Computed values

compound  symmetry  theory  maximum dynamically screened moment of a d shell in the paramagnetic state [Bohr magnetons]  largest unscreened (instantaneous) d-shell local moment [Bohr magnetons]  quasiparticle mass enhancement 1/Z
Ti4IrCo  P4/mmm  PBEsol+DMFT  0.252  1.648  1.269